Simulation summary

EtOH adsorbed on α-cristobalite SiO2(101) with 4.9 single silanols per nm² (coverage 0.61 per nm², intact) was studied in HSE06-D3//r2SCAN+rVV10 (remark: the same calculation in r2SCAN+rVV10 missed its lab check), where its adsorption energy (negative if bound) equals -0.84 eV.

Within rev-vdW-DF2//r2SCAN+rVV10, CoCp2 adsorbed on Si(100)-(2×1), with one OH and one H on each dimer, and every OH on the same side of the row (coverage 0.85 per nm², intact) (remark: not checked against measurements; the gap nearly closes, so it's sensitive to the cell and method) is found to have an adsorption energy (negative if bound) of -0.60 eV.

SiMe3(OMe) adsorbed on bare RuO2(110) (coverage 0.85 per nm², intact) was studied in vdW-DF2 (remark: the same calculation in r2SCAN+rVV10 missed its lab check; at best metastable, as a reacted form is lower in r2SCAN+rVV10), where its adsorption energy (negative if bound) equals -1.47 eV.

adsorbed SiH4 on the hydroxylated (-111) surface of monoclinic HfO2, with 2.3 terminal and 2.3 bridging OH groups per nm² (coverage 0.76 per nm², intact) was studied in RPA+rSE@PBEsol//r2SCAN+rVV10 (remark: not checked against measurements), where its adsorption energy (negative if bound) equals -0.39 eV.

Within optB88-vdW//rev-vdW-DF2, Ru(0001) with adsorbed CH3OH (remark: the same calculation in rev-vdW-DF2 missed its lab check) is found to have an adsorption energy E_ads (negative = bound) of -0.78 eV and a formation energy w.r.t. CH4(g) + H2O(g) + H2(g) of 0.37 eV.

CF2 adsorbate on the (110) face of fluorinated rutile TiO2, 5.2 terminal F/nm² and 5.2 bridging F/nm² (coverage 0.87 per nm², intact) was studied in r2SCAN+rVV10 (remark: not checked against measurements; depends on the slab's thickness; the surface is metastable, as it has a lower form; at best metastable, as a reacted form is lower in r2SCAN+rVV10), where its adsorption energy (negative if bound) equals -0.33 eV.

Within rev-vdW-DF2, CH3CH(CH3)CH3 on the Al-terminated (100) surface of RuAl (remark: this method missed its lab check) is found to have an adsorption energy E_ads (negative = bound) of -0.37 eV and a ΔE_form (ref. CH4(g) and H2(g)) of 1.53 eV.

SiH4 adsorbed on bare monoclinic ZrO2(-111) (coverage 0.75 per nm², intact) was studied in r2SCAN+rVV10 (remark: not checked against measurements; at best metastable, as a reacted form is lower in r2SCAN+rVV10), where its adsorption energy (negative if bound) equals -0.70 eV.

MoO2I2(ads) on H-precovered Mo(110) with an H areal density of 10.7 × 10^14 cm⁻² (1.12 nm² cell) was studied in optB88-vdW//rev-vdW-DF2 (remark: the same calculation in rev-vdW-DF2 missed its lab check on clean surfaces; it may split as it lands), where its adsorption energy E_ads (negative = bound) equals -4.40 eV and its E_ads − E_ads(clean surface), positive if weaker equals 1.74 eV.

CO on β-Si3N4(0001) with surface coverages of 6.0 OH/nm² and 6.0 NH/nm² (coverage 0.67 per nm², intact) was studied in ωB97M-V//r2SCAN+rVV10 (remark: not checked against measurements; the surface is metastable, as it has a lower form), where its adsorption energy (negative if bound) equals -0.19 eV.

GaMe3 adsorbed on hydroxylated α-Al2O3(0001), with 15.3 bridging OH per nm² (coverage 0.73 per nm², intact) was studied in RPA+rSE@PBEsol//r2SCAN+rVV10 (remark: not checked against measurements), where its adsorption energy (negative if bound) equals -1.12 eV.

Within r2SCAN+rVV10, VCp2 adsorbed on bare Cu(111) (coverage 1.14 per nm², intact) (remark: this method missed its lab check) is found to have an adsorption energy (negative if bound) of -0.81 eV.